## Ga4C3 in R-3m
MACE-MPA-0 (machine-learned potential) results
lowest optical phonon frequency at Γ (imaginary shown as negative): 87.88 cm^-1

## NaInSe2 in P-3m1, -2% biaxial strain in the (0001) plane
GGA-PBEsol results
lowest optical phonon frequency at Γ (imaginary shown as negative): 106.1 cm^-1

## C6N4 (tetracyanoethylene) in P21/c, at 0.5 GPa
HSE06+D3(BJ) results
lowest optical phonon frequency at Γ (imaginary shown as negative): 38.07 cm^-1

## Ba2SrO3 in Immm
GGA-PBEsol results
lowest optical phonon frequency at Γ (imaginary shown as negative): 72.22 cm^-1
average high-frequency dielectric constant: 4.185
zero-frequency electronic refractive index (directional average): 2.046

## cubic zinc sulfide, +2.25% shear strain between [110] and [001]
GGA-PBEsol results
lowest optical phonon frequency at Γ (imaginary shown as negative): 277.7 cm^-1
average high-frequency dielectric constant: 6.068
zero-frequency electronic refractive index (directional average): 2.463
lab value: unstrained ZnS (sphalerite, F-43m): refractive index 2.37 (at 589 nm); unstrained ZnS (zincblende, F-43m): electronic permittivity 5.07

## BiSBr (bismuth sulfobromide) in P21/m
DFT-LDA results
lowest optical phonon frequency at Γ (imaginary shown as negative): 38.67 cm^-1

## akimotoite (MgSiO3) in R-3, +4.5% uniaxial strain along [0001]
r²SCAN results
lowest optical phonon frequency at Γ (imaginary shown as negative): 255.2 cm^-1
average κL at 300 K: 18.39 W/(m·K)
lattice contribution to the thermal conductivity normal to the c axis at 300 K: 21.45 W/(m·K)
κL,c(300 K): 12.27 W/(m·K)
directionally averaged lattice thermal conductivity at 300 K without isotope scattering: 18.67 W/(m·K)
lab value: unstrained MgSiO3 (enstatite, Pbca): thermal conductivity 4.5 W/(m K) (298 K, average of literature measurements, mostly 20-35 C), thermal conductivity 4.47 W/(m K) (293 K)

## RbLiS in P4/nmm
GGA-PBEsol results
lowest optical phonon frequency at Γ (imaginary shown as negative): 74.92 cm^-1
average κL at 300 K: 2.442 W/(m·K)
lattice contribution to the thermal conductivity normal to the c axis at 300 K: 2.876 W/(m·K)
κL,c(300 K): 1.574 W/(m·K)
directionally averaged lattice thermal conductivity at 300 K without isotope scattering: 2.466 W/(m·K)